Calculated properties

When one impact of a neutral 15 eV Ar atom on reconstructed amorphous SiO₂ with F (incident along the normal, aimed at a point 0.1 Å from the highest atom, which is F, on a line that passes 0.10 Å from F 0.8 Å above the top and 1.02 Å from Si 0.4 Å below the top, slab at 0 K) is calculated with RPBE on r²SCAN geometries (remark: not checked against measurements; a longer run might end differently; one trajectory, not a mean; a learned potential made the glass), the lasting energy change of the relaxed slab holding the Ar and whatever left it, at rest, relative to the untouched slab and the free projectile is 3.36 eV.
We ran PBEsol on r²SCAN geometries on one impact of a neutral 50 eV Ar atom on β-Si3N4(0001) with 6.0 OH and 6.0 NH per nm² (incident along the normal, on a line that passes 1.51 Å from H 1.1 Å above the top and 0.44 Å from H 0.5 Å above the top, slab at 0 K) (remark: not checked against measurements; a longer run might end differently; one trajectory, not a mean) and found that its net energy change of the relaxed slab plus any departed species at rest, relative to the pristine slab and the free projectile is 4.50 eV.
We ran r2SCAN meta-GGA on one impact of a neutral 25 eV Ar atom on Si(100)-2×1 fully covered by Br-Si-Si-Br dimers (normal incidence, aimed 0.1 Å from the middle of the widest gap between the top atoms, path passing 1.90 Å from Si 1.2 Å below the top and 0.15 Å from Si 2.5 Å below the top, slab at 0 K) (remark: not checked against measurements; the slab is thin for this impact; not converged with the k-mesh; one trajectory, not a mean) and found that its lasting energy change of the relaxed slab holding the Ar and whatever left it, at rest, relative to the untouched slab and the free projectile is 11.31 eV.